{"formula": "amorphous multicomponent oxide with In, Ga and Zn cations in a mole ratio of 1:2:1", "case": "In atom (bonded to 5 O; 3.77 Å from the defect) at an O vacancy holding one H (charge +1; as H on metal; the missing O was bonded to 1 Ga and 3 Zn; nearest metals Zn at 1.7 Å, Zn at 1.9 Å, Zn at 2.1 Å, Ga at 2.7 Å and In at 3.5 Å)", "xc": "LAK on r²SCAN geometries", "remark": "such values missed their lab check, which had only other elements; a learned potential made the glass", "C_Q(¹¹⁵In) [MHz]": -122}
{"formula": "a-InGaO (In:Ga = 3:1)", "case": "In atom (bonded to 6 O; 2.81 Å from the defect) at an O vacancy holding two H (charge 0; as two H on metals; the missing O was bonded to 1 In and 2 Ga; nearest metals Ga at 1.9 Å, Ga at 2.0 Å, In at 2.3 Å, In at 3.2 Å and Ga at 3.2 Å)", "xc": "HSE06 on r²SCAN geometries", "remark": "such values missed their lab check, which had only other elements; a learned potential made the glass", "C_Q(¹¹⁵In) [MHz]": -324}
{"formula": "InGaZnO4 (amorphous, quench rate = 3 K/ps)", "case": "In atom (bonded to 5 O at 2.10 to 2.20 Å), defect-free quenched configuration #5", "xc": "LAK on r²SCAN geometries", "remark": "such values missed their lab check, which had only other elements; a learned potential made the glass", "C_Q(¹¹⁵In) [MHz]": -129}
{"formula": "a-InZnO (In:Zn = 1:5)", "case": "In atom (bonded to 5 O; 3.76 Å from the defect) at an O vacancy holding one H (charge -1; as H on metal; the missing O was bonded to 4 Zn; nearest metals Zn at 1.8 Å, Zn at 1.9 Å, Zn at 2.4 Å, Zn at 2.6 Å and Zn at 3.2 Å)", "xc": "HSE06 on r²SCAN geometries", "remark": "such values missed their lab check, which had only other elements; a learned potential made the glass; it may ionize in a larger cell; metals trap two of the electrons, and in HSE06 such forms are almost never as stable as charge +1", "C_Q(¹¹⁵In) [MHz]": -116}
{"formula": "amorphous multicomponent oxide with In, Ga and Zn cations in a mole ratio of 5:1:3", "case": "In atom (bonded to 5 O; to 6 O without the defect; 2.42 Å from the defect) at an O vacancy (charge 0; the missing O was bonded to 2 In and 2 Zn; nearest metals Zn at 1.7 Å, Zn at 1.8 Å, In at 2.4 Å, In at 2.7 Å and Zn at 2.7 Å)", "xc": "HSE06 on r²SCAN geometries", "remark": "such values missed their lab check, which had only other elements; a learned potential made the glass", "C_Q(¹¹⁵In) [MHz]": 242}
{"formula": "amorphous In-Zn oxide (In:Zn = 1:2)", "case": "In atom (bonded to 6 O at 2.10 to 2.26 Å), defect-free, quenched sample 1", "xc": "HSE06 on r²SCAN geometries", "remark": "such values missed their lab check, which had only other elements; a learned potential made the glass", "C_Q(¹¹⁵In) [MHz]": -160}
{"formula": "amorphous multicomponent oxide with In, Ga and Zn cations in a mole ratio of 4:1:1", "case": "In atom (bonded to 5 O; 3.80 Å from the defect) at an O vacancy (charge +2; the missing O was bonded to 3 In and 1 Ga; nearest metals In at 2.2 Å, In at 2.3 Å, In at 2.4 Å, Ga at 2.4 Å and In at 3.1 Å)", "xc": "DFT-r2SCAN", "remark": "such values missed their lab check, which had only other elements; a learned potential made the glass", "C_Q(¹¹⁵In) [MHz]": -88, "quadrupole asymmetry parameter η": 0.57}
{"formula": "amorphous multicomponent oxide with In, Ga and Zn cations in a mole ratio of 1:4:1", "case": "In atom (bonded to 5 O at 2.08 to 2.22 Å), defect-free quenched configuration #2", "xc": "LAK on r²SCAN geometries", "remark": "such values missed their lab check, which had only other elements; a learned potential made the glass", "C_Q(¹¹⁵In) [MHz]": -199}
{"formula": "amorphous In-Ga-Zn oxide (In:Ga:Zn = 5:1:6)", "case": "In atom (bonded to 5 O at 2.08 to 2.28 Å), defect-free, quenched sample 3", "xc": "HSE06 on r²SCAN geometries", "remark": "such values missed their lab check, which had only other elements; a learned potential made the glass", "C_Q(¹¹⁵In) [MHz]": -286}
{"formula": "amorphous multicomponent oxide with In, Ga and Zn cations in a mole ratio of 2:2:1", "case": "In atom (bonded to 6 O; 2.64 Å from the defect) at interstitial H (charge -1; as H on metal; nearest metals Ga at 1.5 Å, Ga at 2.5 Å, In at 2.6 Å, In at 3.0 Å and In at 3.1 Å)", "xc": "LAK on r²SCAN geometries", "remark": "such values missed their lab check, which had only other elements; a learned potential made the glass; usually not the lowest form at this charge; includes a lasting rearrangement of the glass; the sign means little, as η is near 1", "C_Q(¹¹⁵In) [MHz]": -154}
{"formula": "amorphous In-Ga-Zn oxide (In:Ga:Zn = 3:1:2)", "case": "In atom (with a share of the trapped electrons; neighbours O at 2.14, 2.18, 2.22, 2.23 and 2.40 Å; nearest metal Ga at 3.06 Å; 1.94 Å from the defect) at an O vacancy (charge 0; the missing O was bonded to 2 In, 1 Ga and 1 Zn; nearest metals Ga at 1.5 Å, In at 1.9 Å, Zn at 2.0 Å, In at 2.6 Å and Ga at 3.0 Å)", "xc": "HSE06 on r²SCAN geometries", "remark": "such values missed their lab check, which had only other elements; a learned potential made the glass", "C_Q(¹¹⁵In) [MHz]": 160, "quadrupole asymmetry parameter η": 0.21}
{"formula": "In2O3 in the amorphous phase", "case": "In atom (with a share of the trapped electrons; neighbours O at 2.13, 2.16 and 2.19 Å; nearest metal In at 3.18 Å; 2.95 Å from the defect) at interstitial H (charge -1; as a hydroxyl; nearest metals In at 2.9 Å, In at 2.9 Å, In at 2.9 Å, In at 3.0 Å and In at 3.0 Å)", "xc": "HSE06 on r²SCAN geometries", "remark": "such values missed their lab check, which had only other elements; a learned potential made the glass; it may ionize in a larger cell; metals trap two of the electrons, and in HSE06 such forms are almost never as stable as charge +1; includes a lasting rearrangement of the glass", "C_Q(¹¹⁵In) [MHz]": 185, "quadrupole asymmetry parameter η": 0.69}
{"formula": "amorphous In-Ga-Zn oxide (In:Ga:Zn = 4:2:3)", "case": "In atom (neighbours O at 2.01, 2.08, 2.23 and 2.31 Å; H at 1.84 Å; nearest metal Ga at 3.10 Å; 1.84 Å from the defect) at an O vacancy holding two H (charge +2; as one H on metal and a hydroxyl; the missing O was bonded to 3 In; nearest metals In at 2.0 Å, In at 2.2 Å, In at 2.2 Å, Ga at 3.0 Å and Zn at 3.1 Å)", "xc": "DFT-r2SCAN", "remark": "such values missed their lab check, which had only other elements; a learned potential made the glass", "C_Q(¹¹⁵In) [MHz]": 305, "quadrupole asymmetry parameter η": 0.87}
{"formula": "a-InZnO (In:Zn = 1:1)", "case": "In atom (bonded to 5 O; to 6 O without the defect; 2.48 Å from the defect) at an O vacancy holding two H (charge +2; as one H on metal and a hydroxyl; the missing O was bonded to 2 In and 1 Zn; nearest metals Zn at 1.9 Å, In at 2.0 Å, In at 2.3 Å, In at 3.2 Å and In at 3.4 Å)", "xc": "LAK on r²SCAN geometries", "remark": "such values missed their lab check, which had only other elements; a learned potential made the glass", "C_Q(¹¹⁵In) [MHz]": 254}
{"formula": "a-InGaO (In:Ga = 2:1)", "case": "In atom (bonded to 4 O and 1 H; to 5 O without the defect; 1.92 Å from the defect) at interstitial H (charge -1; as H on metal; nearest metals In at 1.9 Å, In at 1.9 Å, In at 2.8 Å, In at 3.0 Å and In at 3.3 Å)", "xc": "DFT-r2SCAN", "remark": "such values missed their lab check, which had only other elements; a learned potential made the glass; usually not the lowest form at this charge; includes a lasting rearrangement of the glass", "C_Q(¹¹⁵In) [MHz]": -143, "quadrupole asymmetry parameter η": 0.61}
{"formula": "amorphous multicomponent oxide with In, Ga and Zn cations in a mole ratio of 1:1:4", "case": "In atom (neighbours O at 2.04, 2.08, 2.09, 2.21 and 2.35 Å; nearest metal In at 3.12 Å; 2.43 Å from the defect) at an O vacancy (charge +2; the missing O was bonded to 2 In and 2 Zn; nearest metals Zn at 2.4 Å, In at 2.4 Å, In at 2.4 Å, Zn at 2.9 Å and Zn at 3.4 Å)", "xc": "LAK on r²SCAN geometries", "remark": "such values missed their lab check, which had only other elements; a learned potential made the glass", "C_Q(¹¹⁵In) [MHz]": -206, "quadrupole asymmetry parameter η": 0.75}
{"formula": "amorphous multicomponent oxide with In, Ga and Zn cations in a mole ratio of 2:1:1", "case": "In atom (bonded to 6 O at 2.04 to 2.58 Å), defect-free quenched configuration #5", "xc": "HSE06 on r²SCAN geometries", "remark": "such values missed their lab check, which had only other elements; a learned potential made the glass", "C_Q(¹¹⁵In) [MHz]": -213}
{"formula": "amorphous multicomponent oxide with In, Ga and Zn cations in a mole ratio of 3:1:1", "case": "In atom (bonded to 7 O; 3.96 Å from the defect) at an O vacancy holding two H (charge 0; as two H on metals; the missing O was bonded to 2 In and 2 Zn; nearest metals Zn at 1.9 Å, In at 2.2 Å, Zn at 2.5 Å, In at 2.5 Å and Zn at 3.0 Å)", "xc": "LAK on r²SCAN geometries", "remark": "such values missed their lab check, which had only other elements; a learned potential made the glass; the sign means little, as η is near 1", "C_Q(¹¹⁵In) [MHz]": 145}
{"formula": "a-InZnO (In:Zn = 1:3)", "case": "In atom (bonded to 5 O; to 6 O without the defect; 2.44 Å from the defect) at an O vacancy holding two H (charge +2; as one H on metal and a hydroxyl; the missing O was bonded to 1 In and 3 Zn; nearest metals Zn at 2.0 Å, Zn at 2.3 Å, Zn at 2.4 Å, In at 2.4 Å and Zn at 3.2 Å)", "xc": "DFT-r2SCAN", "remark": "such values missed their lab check, which had only other elements; a learned potential made the glass", "C_Q(¹¹⁵In) [MHz]": 270, "quadrupole asymmetry parameter η": 0.72}
{"formula": "a-InGaO (In:Ga = 1:1)", "case": "In atom (bonded to 6 O; 3.97 Å from the defect) at an O vacancy holding one H (charge +1; as H on metal; the missing O was bonded to 2 In and 1 Ga; nearest metals In at 1.8 Å, In at 2.0 Å, Ga at 2.8 Å, In at 3.6 Å and Ga at 3.7 Å)", "xc": "DFT-r2SCAN", "remark": "such values missed their lab check, which had only other elements; a learned potential made the glass; includes a lasting rearrangement of the glass", "C_Q(¹¹⁵In) [MHz]": 239, "quadrupole asymmetry parameter η": 0.42}
{"formula": "amorphous multicomponent oxide with In, Ga and Zn cations in a mole ratio of 3:2:1", "case": "In atom (bonded to 6 O at 2.11 to 2.44 Å), defect-free quenched configuration #1", "xc": "LAK on r²SCAN geometries", "remark": "such values missed their lab check, which had only other elements; a learned potential made the glass", "C_Q(¹¹⁵In) [MHz]": -214}
{"formula": "amorphous In-Ga-Zn oxide (In:Ga:Zn = 2:1:2)", "case": "In atom (bonded to 4 O at 2.00 to 2.11 Å) (the higher in coupling of 2 such), defect-free, quenched sample 1", "xc": "LAK on r²SCAN geometries", "remark": "such values missed their lab check, which had only other elements; a learned potential made the glass", "C_Q(¹¹⁵In) [MHz]": -187}
{"formula": "amorphous In-Ga-Zn oxide (In:Ga:Zn = 10:1:1)", "case": "In atom (bonded to 5 O at 2.05 to 2.37 Å), defect-free, quenched sample 3", "xc": "LAK on r²SCAN geometries", "remark": "such values missed their lab check, which had only other elements; a learned potential made the glass", "C_Q(¹¹⁵In) [MHz]": -132}
{"formula": "amorphous In-Ga-Zn oxide (In:Ga:Zn = 1:3:2)", "case": "In atom (bonded to 6 O; to 5 O without the defect; 2.71 Å from the defect) at interstitial H (charge +1; as a hydroxyl; nearest metals Zn at 2.4 Å, Zn at 2.5 Å, In at 2.6 Å, Ga at 2.6 Å and In at 2.7 Å)", "xc": "HSE06 on r²SCAN geometries", "remark": "such values missed their lab check, which had only other elements; a learned potential made the glass", "C_Q(¹¹⁵In) [MHz]": -319}